Computed values

[RPBE] normal Si-O bond at the orthorhombic Hf0.5Zr0.5O2(100)/amorphous SiO2 interface, 0.6 Å into the amorphous SiO2 from interface 1, total charge 0, reaction: Si-O + HCl → Si-Cl + H-O (remark: one path at one site in one model; not checked against measurements): initial-state energy relative to the isolated neutral site and gas-phase HCl = 0.39 eV, ETS − E(site⁰) − E(HCl, gas) = 3.32 eV, final-state energy relative to the isolated neutral site and gas-phase HCl = 1.56 eV
[RPBE] an O vacancy near the interface of SiO2 on Si0.75Ge0.25(001) strained to Si, 2.0 Å into the amorphous SiO2 from interface 1, total charge 0, reaction: Si-Si + HCl → Si-Cl + H-Si (remark: one path at one site in one model; may include a change elsewhere in the stack; not checked against measurements): initial-state energy relative to the isolated neutral site and gas-phase HCl = 1.45 eV, ETS − E(site⁰) − E(HCl, gas) = 2.46 eV, final-state energy relative to the isolated neutral site and gas-phase HCl = 0.58 eV